First-principles data

Be3ZnS3Se [R3m] by DFT-LDA => hole eff. mass (directional harmonic avg.) 0.420 m0